Computed values

low-density amorphous SiO2, one NH3 molecule, diffusion bottleneck of a single cell, in an Si9O9 ring, centered 2.8 Å from the closest atom of the guest-free glass, closest contact d(H–O) = 2.33 Å by r²SCAN+rVV10 (remark: the glass is a bond-switching model; one of the path's saddles is unconfirmed, so the barrier may be too low; a lower path may be missing; the top is approximate, as no saddle converged) -> diffusion jump length λ 2.9 Å, greatest start-to-end displacement of an atom of the glass matrix in the activated hop 0.2 Å, ΔE‡ for that one hop from the shallower to the deeper site (coarser settings) 0.01 eV, single-hop migration barrier from the deeper site (coarser settings) 0.23 eV
Ir(111) surface with a 1/4 ML (2×2) oxygen overlayer in fcc hollow sites, C atom (bonded to 3 H and Si; C-Si 1.86 Å; one of 5 alike) of intact adsorbed SiMe3(NHSiMe3), coverage = 0.98/nm2 by r²SCAN ΔSCF on r²SCAN+rVV10 geometries (remark: not checked against measurements) -> core-level C 1s binding-energy shift (relative to C bonded to 3 H and Si in gaseous SiMe3(NHSiMe3), after adding the adsorbate-free surface's work function) -0.43 eV, initial-state part of the C 1s shift (relative to C bonded to 3 H and Si in gaseous SiMe3(NHSiMe3), after adding the adsorbate-free surface's work function) 0.89 eV, final-state (screening) part of the C 1s shift (relative to C bonded to 3 H and Si in gaseous SiMe3(NHSiMe3), after adding the adsorbate-free surface's work function) -1.32 eV
4H-silicon carbide, lanthanum atom occupying a carbon lattice site (LaC), site 2b, first coordination shell 4 × Si, average site–Si distance 1.88 Å by HSE (remark: less sure for a partly filled d or f shell; the host's gap may be too narrow; not checked against measurements) -> triple donor level (+2/+3) above Ev 0.96 eV, triple donor level (+2/+3) below Ec 2.18 eV, double donor level (+1/+2) above Ev 1.71 eV, double donor level (+1/+2) below Ec 1.43 eV, donor level (0/+1) above Ev 1.96 eV, donor level (0/+1) below Ec 1.18 eV
CH3C(CH2)NH2/NiSi2(111) (Si-terminated) by optB88-vdW//rev-vdW-DF2 (remark: the same calculation in rev-vdW-DF2 missed its lab check) -> adsorption energy, with more negative values meaning stronger binding -1.15 eV, E_form (ref. CH4(g), NH3(g), H2(g)) 2.07 eV